CH₃N(CH)CH₃(a) → CH₃N(CH)CH₂(a) + H(a) on the Cu(111) facet | optB88-vdW//rev-vdW-DF2 (remark: not checked against measurements) | ΔrE for separately adsorbed species 0.53 eV
adsorbate-free anatase TiO₂(001), etch step *Ti + *OH + HF(g) → *Ti-F + H2O(g) (HF turning OH into H2O; once the site has reacted with 1 HF), 1.28 nm² cell | ωB97M-V//r2SCAN+rVV10 (remark: not checked against measurements) | ΔEr from isolated reactants to desorbed products 0.31 eV | most favorable ΔEr among the sites examined, with reactants and products both at infinite separation -0.23 eV
SiBr₂CH₃(a) → SiBrCH₃(a) + Br(a) on the Si-terminated (110) face of Mo₃Si | rev-vdW-DF2 (remark: not checked against measurements) | ΔrE for separately adsorbed species -0.01 eV
Mo(110) at a terrace loading of 0.9 Br/nm², etch step *MoBr3 + *Br → MoBr4(g) (the Mo is an adatom, and takes Br from the terrace), 1.12 nm² cell | RPBE//r2SCAN+rVV10 (remark: not checked against measurements; the initial surface has a lower form; the open-shell product is less sure) | reaction energy including product desorption 4.28 eV
non-crystalline Si₃N₄ with 4.3 surface NH₂ and 4.3 surface NH per square nanometer, reaction N-H* + HfI4 → N-HfI3* + HI, 1.16 nm² cell | ωB97M-V//r2SCAN+rVV10 (remark: not checked against measurements; its edge-sharing tetrahedra may be unusually reactive; one patch of a glass that a learned potential made; other bonds change too; the adsorbed by-product has given its proton to another atom; the slab has a lower form) | energy of the adsorbed products relative to the separated reactants -2.30 eV | product desorption energy 0.97 eV
clean Ru(0001), reaction [C2H3O2]* + HfCl4 → Cl* + [C2H3O2]HfCl3* at a full inhibitor layer of acetic acid (bound by AcOH → C2H3O2* + ½ H2; 7.6 per nm²), 1.57 nm² cell | r2SCAN+rVV10 (remark: not checked against measurements; a chelated product may be lower; a product has no bond to the surface, and might desorb) | energy of the adsorbed products relative to the separated reactants -0.67 eV
breakdown of P(CH₃)₃ already adsorbed on Al-terminated θ-CuAl₂(001) into co-products P(CH₃)₂* and CH₃* | RPBE//rev-vdW-DF2 (remark: not checked against measurements) | ΔrE for separately adsorbed species -0.29 eV
reaction RhO(hfac)* → Rh(hfac)* + O* on Rh(111), hfac: hexafluoroacetylacetonate | RPBE//rev-vdW-DF2 (remark: this method puts whole depositions too far uphill) | ΔrE for separately adsorbed species 0.19 eV
Si(111) whose top-layer Si atoms each carry one H, etch step (*Si)SiF3 + F2(g) → *SiF + SiF4(g) (F2 breaking the last Si-Si back bond; once the site has reacted with 2 HF), 1.15 nm² cell | RPBE//r2SCAN+rVV10 (remark: not checked against measurements) | ΔEr from isolated reactants to desorbed products -7.90 eV
amorphous HfO₂ with 6.7 OH/nm², reaction O-H* + HfCp2Me2 → O-Hf(C5H5)2Me* + CH4 (HfCp2Me2 = bis(cyclopentadienyl)dimethylhafnium) at a full inhibitor layer of butanethiol (bound by BuSH + OH* → C4H9S* + H2O; 3.3 per nm²), less one molecule per cell,, 1.19 nm² cell | ωB97M-V//r2SCAN+rVV10 (remark: not checked against measurements; one patch of a glass that a learned potential made) | energy of the adsorbed products relative to the separated reactants -2.75 eV | overall energy change of reaction from isolated reactants to isolated products -2.58 eV
*Mo(NH₂)F₂ + *H → *Mo(NH₂)F + *HF over Mo/N-terminated β-phase Mo₂N(001) | RPBE//rev-vdW-DF2 (remark: this method puts whole depositions too far uphill) | ΔrE for separately adsorbed species 1.37 eV
clean (100) surface of TiN, reaction [C4H9S]* + MoF6 → F* + [C4H9S]MoF5 at a full inhibitor layer of butanethiol (bound by BuSH → C4H9S* + ½ H2; 5.6 per nm²), less one molecule per cell,, 1.78 nm² cell | optB88-vdW//r2SCAN+rVV10 (remark: not checked against measurements; the reference layer relaxed to a lower form) | overall energy change of reaction from isolated reactants to isolated products 0.37 eV
AlH₂Cl(a) → AlH₂(a) + Cl(a) on the Al-terminated (110) face of Al₃Ta | r2SCAN+rVV10//rev-vdW-DF2 (remark: this method puts whole depositions too far uphill) | ΔrE for separately adsorbed species 0.66 eV
the reaction CHCHCHCHCH* → CHCHCCHCH* + H* on Si-terminated C49-TiSi2(021) (axes a < c < b) | rev-vdW-DF2 (remark: not checked against measurements) | ΔrE for separately adsorbed species -0.90 eV
reaction Al(N(CH3)2)* + H* → Al* + HN(CH3)2* on Al-terminated RuAl(100) | optB88-vdW//rev-vdW-DF2 (remark: this method puts whole depositions too far uphill) | ΔrE for separately adsorbed species 0.63 eV
CCCCC* → CCCC* + C* on Al-terminated Al₃Ti(110) | r2SCAN+rVV10//rev-vdW-DF2 (remark: not checked against measurements) | ΔrE for separately adsorbed species 0.78 eV